[DD-PBE0 on HSE06 geometries] α-Al2O3, substitutional Bi on the Al site, charge -1, spin 1/2, about C3 symmetry, nucleus: Al with 6 O at 1.85 to 2.00 Å, 4.65 Å from the atom with the most spin, mean of 3 alike (remark: the isotropic part lacks core polarization): ²⁷Al Fermi contact coupling A_iso = 6.91 MHz, b(²⁷Al) = (A_∥ − A_iso)/2 = 0.60 MHz
[HSE06 on r²SCAN geometries] amorphous Ga-Zn oxide (Ga:Zn = 1:2), O atom (bonded to 2 Ga and 2 Zn; 2.80 Å from the defect) at interstitial H (charge -1; as H on metal; nearest metals Zn at 1.7 Å, Ga at 1.7 Å, Zn at 2.7 Å, Zn at 3.0 Å and Zn at 3.1 Å) (remark: such values missed their lab check; a learned potential made the glass; usually not the lowest form at this charge): ¹⁷O C_Q = -2.16 MHz
[r2SCAN meta-GGA] amorphous InGaO_x (In/Ga = 1/5), Ga atom (bonded to 5 O; 3.45 Å from the defect) at an O vacancy holding one H (charge +1; as H on metal; the missing O was bonded to 1 In and 2 Ga; nearest metals Ga at 2.0 Å, In at 2.1 Å, Ga at 3.0 Å, Ga at 3.1 Å and Ga at 3.6 Å) (remark: such values missed their lab check; a learned potential made the glass): ⁷¹Ga NMR quadrupolar coupling parameter C_Q = 12.4 MHz, EFG tensor asymmetry = 0.39
[r2SCAN meta-GGA] Sb_Ir in a-Ir45Ta55, mean over sites (remark: not checked against measurements; a learned potential made the glass; only 2 sites gave a value): substitution energy relative to bulk Sb and bulk Ir = 1.73 eV
[r2SCAN meta-GGA] amorphous In-Ga-Zn oxide (In:Ga:Zn = 1:3:2), Ga atom (bonded to 5 O; 3.73 Å from the defect) at an O vacancy (charge 0; the missing O was bonded to 1 In and 2 Ga; nearest metals Ga at 1.6 Å, Ga at 1.8 Å, In at 2.5 Å, Ga at 3.0 Å and Zn at 3.2 Å) (remark: not checked against measurements; a learned potential made the glass; with the core hole its sign may differ): initial-state Ga 1s core-level binding energy shift relative to the Ga average in the defect-free film = 0.01 eV, change in the atom's initial-state Ga 1s binding energy on introducing the defect = 0.15 eV
[r2SCAN meta-GGA] Os2Al3 in #139, unsupported (001) film with a thickness of 2.83 nm, made, 20 atomic layers, both faces Al-terminated and cut 1.26 Å above the next Os layer, 300 K, current along [110] (remark: not checked against measurements): ballistic-limit G/W (chemical potential shift Δμ = -0.2 eV) = 26.1 G₀/nm, ballistic-limit G/W (chemical potential shift Δμ = -0.1 eV) = 21.9 G₀/nm, ballistic-limit G/W (chemical potential shift Δμ = +0.1 eV) = 17.2 G₀/nm, ballistic-limit G/W (chemical potential shift Δμ = +0.2 eV) = 15.6 G₀/nm
[RPBE//rev-vdW-DF2] reaction Ir(C2H4)2(acac)(g) + 9/4 CH3OH(g) → Ir(s) + 2 CH2CO(g) + 9/4 CO(g) + 5 CH4(g), acac: acetylacetonate (remark: this method missed its lab check, putting depositions too far uphill): ΔE_elec of reaction = -0.55 eV, reaction free energy at 200 °C with each gas at 1 bar = -5.39 eV, reaction free energy at 300 °C with each gas at 1 bar = -6.27 eV, reaction free energy at 400 °C with each gas at 1 bar = -7.13 eV
[optB86b-vdW on r²SCAN geometries] TaC in #225, substitutional Sc on the Ta site (remark: not checked against measurements): dissolution energy of Sc with elemental bulk Sc and Ta as reference states = -1.13 eV
[PBEsol on HSE06 geometries] HfO2 in #29, Si-Ta pair (Si_Hf–Ta_Hf), charge -2, spin 1/2, about C1 symmetry, nucleus: Ta with 7 O at 1.99 to 2.34 Å, part of the defect and with the most spin (remark: the electron may be partly the host's own): integrated spin magnetization in the atom's Voronoi volume = 0.612 electrons
[RPBE//rev-vdW-DF2] F adatom on the Ru(0001) surface with an initial O areal density of 13.8 nm⁻², 1.02 nm² cell (remark: the same calculation in rev-vdW-DF2 missed its lab check on clean surfaces): ΔE_ads (negative for stable adsorption) = -2.10 eV, change in adsorption energy relative to the clean surface (positive = weaker binding) = 1.64 eV
[rev-vdW-DF2] ligand-loss step Al(CH3CH(CH2)CH3)3Cl(ad) → Al(CH3CH(CH2)CH3)2Cl(ad) + CH3CH(CH2)CH3(ad) on the Al-terminated Ni2Al3(10-11) slab (remark: this method puts whole depositions too far uphill): ΔE_rxn (species adsorbed separately) = -0.86 eV
[PBEsol on r²SCAN geometries] an extra La atom in amorphous SiOₓ with x = 1.75, Fermi level at mid-gap (remark: not checked against measurements; the glass is a bond-switching model): preferred charge state = 1 e
[r²SCAN+rVV10] isolated Co adatom on Cu(111) with 25% Ti in the top layer (remark: the adatom is metastable, as it's lower once it enters or rearranges the surface; functionals disagree on its spin; the added element's arrangement is assumed): energy change for site exchange with a surface atom = -0.907 eV
[r²SCAN ΔSCF] 4H-SiC, Ga-O pair (Ga_Si–O_C), 4H polytype, charge -1, on the C site with 4 Si at 1.89 Å and the Si site with 4 C at 1.89 to 1.90 Å, atom: Ga with 3 C at 1.98 to 2.08 Å and 1 O at 2.25 Å, part of the defect (remark: such values missed their lab check, which had only other elements): Ga 2p XPS chemical shift vs. Ga on the Si site (q = -1) = 0.10 eV, Ga 2p BE shift due to initial-state effects, relative to the Ga-on-Si defect at q = -1 = 0.27 eV, final-state contribution to the Ga 2p core-level shift relative to Ga on the Si site in charge state -1 = -0.17 eV
[r²SCAN+rVV10] TiN/o-ZrO2/TiN stack in short circuit ((001)-oriented Pca2_1 film, Ti-terminated (111) electrodes), 8 cation planes thick, rock-salt TiN strained to fit the film, abrupt single-domain model, polarization counted from cubic fluorite, with 1/2 O added and 1/2 H added for each outermost cation at its top interface, at the bottom electrode (remark: this method missed its lab check; a band edge is near the Fermi level in r2SCAN+rVV10, so carriers may spill into the film; includes any change in the interface's bonding): effective charge-screening length l_eff = 0.060 Å
[rev-vdW-DF2] outward diffusion of Cl at the Si-terminated TaSi2(10-12) surface, 1.0 Cl atoms/nm², from its most stable site up to 2.15 Å deep to that on the surface (remark: not checked against measurements; a host atom moved far off its site; metastable, as a structure with a displaced host atom lies over 1 eV lower; the saddle leads to a state with a displaced host atom; not the effective barrier, as the route passes a lower minimum that would trap the atom): saddle-point energy relative to the initial site, ZPE not included = 0.14 eV
[r²SCAN on r²SCAN+rVV10 geometries] bare (10-10) face of AlN, surface N atom (bonded to 4 Al; 0.1 Å below the adsorbate-free surface's top heavy atom; one of 2 alike) beside reacted hexafluorobutadiene (split into 3 × F (on Al) and C4F3 (on Al and N)), coverage 1.08 per nm² (remark: other products may be lower): ground-state Bader charge of N = -2.39 e, final-state partial charge on N from Bader analysis, including the charge of the core hole = -1.75 e, spread of initial-state N 1s binding-energy shifts over like sites (maximum minus minimum) = 0.15 eV
[HSE06 hybrid DFT] zinc-blende SiGe, substitutional Ag on the Si site, an ordered alloy, charge +1, spin 1, about Cs symmetry: N↑ − N↓ summed over all Ag atoms = 0.28 electrons, N↑ − N↓ summed over all Ge atoms = 1.23 electrons, N↑ − N↓ summed over all Si atoms = 0.49 electrons
[r²SCAN+rVV10//rev-vdW-DF2] c-CH2CHCHCHCHCH/Pt(111) (remark: the same calculation in rev-vdW-DF2 missed its lab check): formation energy relative to CH4(g) and H2(g) = 4.60 eV
[LDA + Kubo-Greenwood on PBEsol geometries] Al3V in I4/mmm, antisite disorder, D022 structure, long-range order parameter 0.00, where 1 is ordered and 0 random, begun with parallel moments, atoms at rest, averaged over directions (remark: not checked against measurements; a cell changed shape, which a film might not allow): spin-resolved residual resistivity for spin aligned with the starting magnetization = 270 uOhm cm, single-spin-channel residual resistivity ρ_0 (spin antiparallel to the initial magnetisation) = 270 uOhm cm
[LAK on r²SCAN geometries] a-InGaZnO (In:Ga:Zn = 2:1:2), Zn atom (bonded to 4 O; 3.53 Å from the defect) at an O vacancy holding one H (charge -1; as H on metal; the missing O was bonded to 2 In and 2 Zn; nearest metals In at 2.0 Å, Zn at 2.0 Å, In at 2.1 Å, Zn at 2.3 Å and Ga at 3.4 Å) (remark: such values missed their lab check; a learned potential made the glass; it may ionize in a larger cell; metals trap two of the electrons, and in HSE06 such forms are almost never as stable as charge +1): ⁶⁷Zn quadrupolar coupling constant C_Q = -9.4 MHz
[RPBE] one Ti adatom on the Ni(111) surface biaxially compressed by 1.5% (remark: the same calculation in r2SCAN+rVV10 missed its lab check on metal adatoms): adsorption energy referenced to the isolated gas-phase atom (negative if bound) = -4.889 eV
[RPBE ΔSCF on r²SCAN+rVV10 geometries] bare (0001)-oriented cobalt surface, C atom (in C6H6N; bonded to H and 2 C; one of 2 alike) of the adsorbed product of the step aniline → NHPh* + H* (aniline dissociates at a bond to H), coverage 1.19 per nm² (remark: not checked against measurements; the product may have lower forms): core-level C 1s binding-energy shift (relative to C bonded to H and 2 C in gaseous aniline, C-C 1.39 to 1.40 Å, after adding the adsorbate-free surface's work function) = -0.40 eV
[transition-state theory with Eckart tunneling on r²SCAN-D4//ωB97X-D3(BJ)] protonolysis reaction SiBr2I2(g) + HI(g) → SiBrI3(g) + HBr(g) (remark: the same calculation in ωB97M-V missed its lab check on rates): log10(k_∞/cm³ molecule⁻¹ s⁻¹) at 100 °C = -35.5, log10(k_∞/cm³ molecule⁻¹ s⁻¹) at 200 °C = -30.9, log10(k_∞/cm³ molecule⁻¹ s⁻¹) at 300 °C = -27.8, log10(k_∞/cm³ molecule⁻¹ s⁻¹) at 400 °C = -25.6
[r2SCAN meta-GGA] interstitial H near the interface of SiO2 on Si0.5Ge0.5(001) strained to Si, 8.6 Å into the Si0.5Ge0.5 from interface 1, bonded to 1 Ge + 1 Si at charge +1, bonded to 1 Si at charge -1, Fermi level at the VBM of Si0.5Ge0.5, against H2 molecules (remark: one site in one model; includes a wider rearrangement of the stack; not checked against measurements): formation energy for a defect charge of +1 = 1.45 eV, formation energy for a defect charge of 0 = 1.74 eV
[ωB97M-V/C-PCM//B3LYP-D4] aq. reaction forming SnCl(OH)(CH3)2 plus Sn(OH)3(CH3) from HCl plus Sn(OH)(CH3)2(OSn(OH)2(CH3)), undissociated molecules at 1 mol/L in pure water, no explicit solvent (remark: checked against only a few measurements): ΔG of reaction (25 °C) = -72.4 kJ/mol
[rev-vdW-DF2] clean (110) facet of RuO2, ordered monolayer of the amine C8H19N (R-NH2 → RNH2*, R = octyl), 3.4 molecules per nm², 2 per cell (remark: r2SCAN+rVV10's magnetism here may be an artefact; without spin, though the layer may be magnetic): gauche defect count of the molecular tails = 0 per cell, average number of bonds to the surface = 1 per molecule, average adsorbate–substrate bond length d(N–Ru) = 2.18 Å
[DD-PBE0] H_i defect in amorphous Sn-Zn oxide, cation ratio Sn:Zn = 1:2, mean over samples, Fermi level at the conduction band minimum, against ½H2 (remark: a learned potential made the glass; not checked against measurements): ΔE_f of the most stable configuration among the sites, q = +1 = -0.74 eV, E_form at the most stable site (q = -1, hydride only for q = -1) = 0.10 eV
[DD-r²SCAN + one-dimensional multiphonon theory with HSE06 coupling] rutile TiO2, substitutional Co on the Ti site, net spin 2 μB at charge +1 and 1 μB at charge 0 (remark: one charge is never the lowest (negative U); the same atoms are lower as another defect; depends on the cell's size; the host also self-traps holes; from an extrapolated curve; such values missed their lab check badly, and real capture can be far faster): direct multiphonon hole capture cross-section at 300 K, charge state 0 = 3.5e-15 cm²
[PBE0-D3(BJ)/SMD//B3LYP-D4 with no outer waters] aqueous conversion of [Ru(C3H2O4)2(H2O)2]²⁻ (octahedral, singlet, ligand bound by 4 carboxyl O) to [Ru(C3H2O4)2(H2O)3]²⁻ (octahedral, singlet, ligand bound by 3 carboxyl O), balanced by liquid water; ligand, in any protonation state: malonate (remark: not checked against measurements): standard Gibbs free energy change at 25 °C = 12.3 kJ/mol
[r2SCAN meta-GGA] zircon-type HfSiO4, Al-Al pair (Al_Si–Al_Si), in its lowest form at each charge (remark: not checked against measurements): relaxation volume in charge state 0 = 8.4 Å³, strain derivative of the formation energy in charge state 0 under tensile biaxial strain in the (001) plane = -31 meV/%, strain derivative of the defect formation energy for uniaxial stress along [100] (tensile strain positive), charge state 0, minimum over defect orientations = -33 meV/%, highest slope of formation energy vs. tensile strain among defect orientations, uniaxial stress along [100], charge 0 = 4 meV/%
[r2SCAN meta-GGA] polar orthorhombic (Pca21) ZrO2 with Al on 6.25% of the cation sites and H on 3.12% of the anion sites, stress-free, one quasi-random Zr30Al2O62H2 cell, single domain, axis 1 the long one and 3 along the polarization as counted from fluorite (remark: not checked against measurements): second-order elastic constant C44 = 84 GPa, second-order elastic constant C55 = 67 GPa, second-order elastic constant C66 = 106 GPa